Computed values

TiAu2Zn3 [C2/m] was studied in r2SCAN, where its Vzz at the Ti nucleus equals -1.30 ×10²¹ V/m², its Ti-site field-gradient asymmetry parameter equals 0.96, its absolute value of eQV_zz/h at the titanium nucleus equals 7.79 MHz and its max. NQR freq. (Ti) equals 1.50 MHz.

NaInTaCl6 [P-31c, #163] was studied in r2SCAN+rVV10, where its volume per atom equals 28 A^3/atom.

Within r2SCAN+rVV10, C10H22Br2N2 [C2/c, #15] is found to have a mean net atomic charge of C from Bader analysis of 0.12 e, a mean net atomic charge of H from Bader analysis of 0.11 e, a mean net atomic charge of N from Bader analysis of -1.11 e and a mean net atomic charge of Br from Bader analysis of -0.73 e.

LaZnAsN [R3m, #160] was studied in r2SCAN, where its unscreened Drude plasma frequency ħω_p equals 3.27 eV, its lowest principal unscreened plasma frequency equals 2.63 eV, its lowest plasmon energy ħω_pl equals 2.36 eV, its width Δ(ħω) of the transparency band above the plasmon equals 0.00 eV, its −ε′/ε″ (633 nm) equals 0.28 and its solar absorptivity of the opaque material equals 60 %.